- TiP (space group #194): r²SCAN net magnetization 0.00 μB/atom
- Cs4SnSeCl4 (space group #11): r2SCAN+rVV10 net magnetization 0.00 μB/atom
- Li10CuO4(O2)2 (space group P1): r²SCAN net magnetization 0.00 μB/atom
- CoMn2F6 (space group #15): r2SCAN+U net magnetization 0.78 μB/atom
- La3Al2Si2O5 (space group Cmmm): GGA-PBE volumetric mass density 5.87 g/cm^3, energy relative to competing phases 114 meV/atom, E_coh per atom 6.06 eV per atom, DOS at the Fermi level 0.16 per eV per atom
- ScCo2Sn3 (space group P-4m2): r²SCAN net magnetization 0.00 μB/atom
- MgGaBO4 (space group #82), compare: elements: GGA-PBE band-gap energy calculated with the Perdew–Burke–Ernzerhof functional 3.87 eV
- CdI2-type TiCl2: r²SCAN net magnetization 0.00 μB/atom
- NaScPb (space group #216): r²SCAN net magnetization 0.00 μB/atom
- Sc5MnSi2 (space group #63): GGA-PBE net magnetization 0.00 μB/atom
- CsRbAu2 (space group #164): GGA-PBE calculated minimum vertical gap between the valence and conduction bands 2.38 eV
- Ti5Al2 (space group #65): r²SCAN E_f -0.22 eV per atom